r2SCAN predicts that the (121) orthorhombic vanadium silicide V6Si5 surface in Ibam has a work function of 4.13 eV.
r2SCAN predicts that hexagonal Cu-Ag-Al compound Cu2Ag3Al in P-62m has a net magnetic moment μ of 0.00 μB per atom.
r2SCAN+rVV10 gives the (110) surface of HgZn3S4 in Pmn21 a surface formation energy of 0.54 J m⁻².
r2SCAN predicts that tetragonal Zr-Ga compound Zr5Ga3 in I4/mcm has an atomic volume of 20.1 Å³/atom.
r2SCAN predicts that rhombohedral hafnium zirconium nitride Hf2Zr2N3 in R-3m has a net magnetic moment μ of 0.00 μB per atom.
r2SCAN gives monoclinic K3As2Te4 in C2/c a net magnetic moment μ of 0.00 μB per atom.
HSE06 gives monoclinic strontium hafnium sulfide Sr2Hf3S8 in C2/m a calculated smallest direct gap of 2.72 eV and a calculated band gap including spin-orbit coupling of 2.61 eV.
HSE06 gives tetragonal strontium zinc tungstate in I4/m a calculated smallest direct gap of 4.81 eV, a theoretical density of 6.92 g/cm^3 and a signed distance to the hull of all other phases (positive above) of 1 meV per atom.
r2SCAN+rVV10 predicts that the (20-1) monoclinic bismuth indium gallium sulfide BiIn2GaS6 surface in P2_1/m has an IP of 5.83 eV.
r2SCAN gives a neutral missing O atom (VO) in tetragonal strontium manganese ruthenium oxide Sr10MnRu4O20 in I4/m a change in net magnetic moment per vacancy of 0.02 μ_B.
r2SCAN gives the (001) orthorhombic barium calcium aluminum silicide BaCa2Al2Si2 surface in Immm a work function of 2.47 eV.
r2SCAN gives triclinic Mg7ZnSb8F40 in P1 a net magnetic moment μ of 0.00 μB per atom.
r2SCAN gives fergusonite lanthanum niobate a formation enthalpy of -3.42 eV atom⁻¹.
r2SCAN predicts that trigonal strontium chromium rhenium oxide SrCrReO6 in P312 has a shear modulus of 45 GPa and a Young modulus of 118 GPa.
HSE06 predicts that Ca2PO3N in Pnma has a calculated bandgap of 5.42 eV.
r2SCAN predicts that the (101) tetragonal Si2BSb surface in I-42d has a surface formation energy of 1.15 J m⁻².